First-principles data

* CdIn2S4 [Fd-3m]: r2SCAN0 static dielectric constant κ 11.9 [observed: static permittivity 17]
* ceria (CeO2) [Fm-3m]: revPBE static dielectric constant κ 34.1 [observed: static permittivity 26 (cubic)]